Computed values

According to DFT-r2SCAN, Ni replacing Fe (next to 2 Fe and 10 Mn) in Fe$_{3}$Mn$_{13}$ [Amm2] (1 in 6) (remark: doubtful: the cells may be in different spin or electronic states, so their differences needn't come from the stated change) has a ΔE$_{sub}$ of -0.63 eV.

According to DFT-PBEsol, ZnSnPb$_{4}$Te$_{6}$ [P1] has a length of lattice vector a of 4.479 Å, a unit-cell parameter b of 9.134 Å and a c of 9.936 Å.

According to vdW-DF3-opt1, a neutral Cu interstitial in IrCuB [Fdd2] (24-atom cell) has a D(E) averaged from about 0.4 eV below to about 0.4 eV above E$_{F}$ of 0.252 states/eV per atom.

According to MACE-MPA-0 (machine-learned potential), Pt$_{3}$Pd$_{3}$Cr$_{2}$ [Fmmm] has a formation energy per atom of -0.19 eV/atom.

At the DFT-PBEsol level, As replacing Si in MnP-type palladium monosilicide [Pnma] (1 in 16) shows a D(E) averaged from about 0.4 eV below to about 0.4 eV above E$_{F}$ of 0.292 states/eV per atom.

At the revTPSS level, the neutral Rb self-interstitial in rubidium carbodiimide [C2/m] (35-atom cell) shows a total spin magnetic moment of the cell of 1 μB and a largest atomic spin magnetic moment of 0.031 μB.

At the DFT-HSE06 level, Bi$_{2}$GaIn [I$\bar{4}$2d] (remark: doubtful: it includes the strain energy of another functional's geometry) shows a formation energy per atom of -0.05 eV/atom.

At the DFT-r2SCAN level, the TiHf$_{2}$N(010) surface [Immm] (4.1 Å film) shows a surface energy of 1.92 J/m².